At the r2SCAN+D3(BJ) level, monoclinic InAt3 (space group C2/m, monoclinic) (remark: doubtful) shows a mean electron mass of 0.67 electron masses.
At the DFT-HSE06 level, orthorhombic InAl2N3 (indium aluminum nitride) (space group Imm2, orthorhombic) (+2.4% biaxial strain in the (001) plane) shows a theoretical band gap of 2.97 eV.
At the rVV10 level, trigonal SnGe2SeTe2 (space group P3m1, trigonal) shows a lowest optical phonon at the zone centre (negative if imaginary) of 47.61 cm⁻¹.
At the MS2 level, cubic MnFe2Si (manganese iron silicide) (space group Fm-3m, cubic) (+3.6% shear strain between [110] and [001]) shows a net moment of 0.75 μB per atom. In the lab, unstrained MnFe2Si (L2_1, Fm-3m) shows a saturation moment per atom of 0.44 μB.